{"compound": "Li₈SiO₆", "space_group": "P6₃cm", "method": "DFT (r2SCAN)", "calculated direct gap Eg^dir [eV]": 5.40}
{"compound": "TlMnZrF₇", "space_group": "Cmcm", "method": "r²SCAN+U", "calculated direct gap Eg^dir [eV]": 4.66, "bandgap calculated with spin–orbit coupling (SOC) [eV]": 4.36}
{"compound": "NaCeSe₂", "space_group": "R3̄m", "method": "r²SCAN+rVV10", "calculated direct gap Eg^dir [eV]": 0.89}
{"compound": "Ca₅P₃F", "space_group": "P6₃/mcm", "method": "DFT (r2SCAN)", "calculated direct gap Eg^dir [eV]": 1.04}